DD-RSH-CAM gives As on Al's site in Al7BN8 (Cm) (an ordered alloy, on the 4b site with 4 N neighbours at a mean 1.90 Å) an E(2+/0) - E_VBM of 3.85 eV, an E_CBM - E(2+/0) of 2.07 eV, an E(0/2-) - E_VBM of 4.80 eV and an E_CBM - E(0/2-) of 1.11 eV.
DD-PBE0 on HSE06 geometries gives the Ti_Hf–V_O center in monoclinic HfO2 (P2_1/c) (charge -1, spin 1/2, on the O site with 3 Hf at a mean 2.08 Å, about C1 symmetry, nucleus: Ti with 6 O at 2.04 to 2.41 Å, part of the defect and with the most spin) (remark: not checked against measurements) a quadrupole coupling constant eQV_zz/h for titanium-47 of -28.8 MHz.
ωB97M-V/C-PCM//B3LYP-D4 predicts that HF attack on Si(OH)3-CH2SiH3 (a cluster representing SiC or SiCO) in water leading to Si–C cleavage (dissociative mechanism, 3 additional explicit waters, etchant concentration 1 mol/L) (remark: this method missed its lab check) has a G(reactant complex) − G(separated reactants) at 25 °C of 18.1 kJ mol⁻¹, a G(TS1) − G(separated reactants) for H transfer at 25 °C of 158.3 kJ mol⁻¹, a G_rel of the first intermediate (uncleaved bond) at 25 °C, referenced to the free reactants of 158.7 kJ mol⁻¹, a relative Gibbs free energy of intermediate 2 at 25 °C (bond broken and not replaced, separated reactants = 0) of 117.2 kJ mol⁻¹ and a ΔG(separated reactants → product complex) at 25 °C of -81.2 kJ mol⁻¹.
r2SCAN+rVV10 gives the coincidence interface of Al3Sc(111) with N-terminated TiN(111) (matched at 1:4 surface cells, rotated by 0°, TiN strained by -3.4% and -3.4%) (remark: not checked against measurements; an idealized interface; the partner is strained, as a thick film wouldn't be) a work of separation for cleavage within the Al3Sc, with its interfacial layer left attached of 3.04 J/m².
r2SCAN+rVV10 gives bare NiAl(110) following fluorine adsorption, 13.0 × 10¹⁴ cm⁻² F added (0.92 nm² surface cell) (remark: a rebuilt layer, which a real surface needn't reach; from a provisional projection) a mean F-Al ICOHP for added fluorine bonded to 2 Al of -4.58 eV and a mean ICOBI per F–Al bond, added F with 2 Al neighbors of 0.35.
r2SCAN-D4//ωB97X-D3(BJ) predicts that the gas-phase ion-pair formation e⁻ + PhNHMe → C6H6N⁺ (SMILES [NH]c1ccccc1) + CH3⁻ + e⁻ (parent molecule: N-methylaniline) (remark: not checked against measurements) has a minimum energy thermochemically required for the reaction at 0 K of 11.04 eV.
harmonic transition-state theory on rev-vdW-DF2 gives the reaction H2O* + Br* → HBr* + OH* on Si-terminated Mo3Si(110) (remark: this method missed its lab check on barriers) a log10(k_f/s⁻¹) at 200 °C, per site at unit coverages of 6.0, a log10(k_f/s⁻¹) at 300 °C, per site at unit coverages of 7.1, a log10(k_f/s⁻¹) at 400 °C, per site at unit coverages of 8.0 and a common logarithm of the rate constant of the back reaction in s⁻¹ per site, at 300 °C and unit coverages of 11.6.
r2SCAN-D4//PBE0-D3(BJ) predicts that the gas-phase reaction Hf(SiMe3)4 → Hf(SiMe3)3 + SiMe3 (remark: not checked against measurements) has a bond dissociation enthalpy at 298 K of 240.7 kJ mol⁻¹.
ωB97M-V/SMD//B3LYP-D4 with no outer waters gives aqueous [Hf(CHO2)(OH)3(H2O)2] (distorted octahedral, singlet, ligand bound by 1 carboxyl O; ligand, in any protonation state: formate) a HOMO energy of -10.656 eV, an E_LUMO (possibly a diffuse state) of 0.674 eV, an implicit solvation energy of -161.8 kJ mol⁻¹ and a total dipole μ_tot of 10.94 D.
DFT (r2SCAN) gives the C_i–N_i center in Si-I (charge 0, Cs symmetry, local vibrational mode: the 2nd highest of 6, shared by the defect's N and C) a proportion of the vibrational mode's kinetic energy localised on the nitrogen of the defect of 0.62, a proportion of the vibrational mode's kinetic energy localised on the carbon of the defect of 0.20, a kinetic energy fraction of the mode localized on a Si neighbor at 1.72 Å from the defect N of 0.07, a kinetic energy fraction of the mode localized on a Si neighbor at 1.74 Å from the defect N of 0.05, a kinetic energy fraction of the mode localized on a Si neighbor at 1.77 Å from the defect N of 0.04 and a kinetic energy fraction of the mode localized on a Si neighbor at 1.79 Å from the defect C of 0.03.
hybrid DFT (HSE06) gives C on Si's site with added H near the interface of SiO2 on the polar faces of 4H-SiC (0.8 Å into the 4H-SiC from interface 1, the Si face, (0001), of 4H-SiC against SiO2) (remark: one site in one model; includes a wider rearrangement of the stack; the passivant doesn't stay bonded at the defect; its depth differs with its charge; not checked against measurements) a binding energy of H relative to a free H atom (positive if bound), charge state +2 before and after binding of 2.16 eV and a binding energy relative to an isolated H atom (positive if bound) with the Fermi level at the 4H-SiC valence band maximum of 2.99 eV.
PW6B95-D3(BJ)//ωB97X-D3(BJ) predicts that the gas-phase oxidative addition Ir(acac)(cod) + HI → IrH(acac)(cod)I (acac: acetylacetonate, cod: 1,5-cyclooctadiene) (remark: the same calculation in ωB97M-V missed its lab check on transition metals' reaction enthalpies) has a 298 K reaction enthalpy of -82.5 kJ mol⁻¹.
RPBE//r2SCAN+rVV10 predicts that the reaction Si2H6(g) → SiH3* + SiH3* (dissociative adsorption) at the two atoms of one dimer (bare Ge and bare Ge) on otherwise Cl-passivated Ge(001)-2×1 surface (2.56 nm² surface cell) (remark: not checked against measurements) has an energy of adsorption before reaction, with negative values for bound states of 0.09 eV and a reaction energy from separated reactants to product of -0.98 eV.
r2SCAN on HSE06 geometries predicts that B on Si's site next to interstitial H in 4H-SiC (P63mc) (4H polytype, charge -1, spin 1/2, on the hexagonal site of Si, about C3v symmetry, nucleus: C with 4 Si at 1.88 to 1.91 Å, 4.33 Å from the atom with the most spin, mean of 3 alike) (remark: in a test radical the isotropic part was over 25% off the all-electron value) has a ¹³C isotropic hyperfine parameter a_iso of 28.5 MHz and a ¹³C anisotropic hyperfine parameter b (A∥ = a + 2b) of 1.41 MHz.
r2SCAN-D4//ωB97X-D3(BJ) gives the gas-phase dissociation SiH2(nBu) → SiH(nBu) + H (remark: not checked against measurements) a bond dissociation energy at 0 K of 3.03 eV.
HSE06-D3(BJ)//r2SCAN+rVV10 gives the reaction Ga* + 3 F* → Ga vacancy + GaF3(g) at a top Ga atom (originally bonded to 5 F) on GaF3(01-12) at its fivefold site (2.01 nm² surface cell) (remark: not checked against measurements) a desorption energy (E_des) of the etch product of 4.23 eV.